First-principles data

Ca4Nb2O9 (P3) | HSE | calculated band gap 4.99 eV
CsORb (R$\bar{3}$m, No. 166) | r2SCAN+rVV10 | energy of formation -1.14 eV/atom